| crystal | symmetry | system | theory | remark | ionization energy [eV] |
|---|---|---|---|---|---|
| CSi2 | P3m1 | (11-20)-oriented surface, 6.4-Å-thick slab | GGA-PBEsol | - | 4.96 |
| beta-silicon nitride | P6_3/m | (0001)-oriented surface, 7.3-Å-thick slab | DFT-LDA | - | 6.04 |
| Cd5S3SeTe | R3m | (11-20)-oriented surface, 4.2-Å-thick slab | PBE+D3(BJ) | - | 5.78 |
| Sn2GeSSe5 | Cm | sheet, 2 layers | HSE06@PBE | doubtful | 6.42 |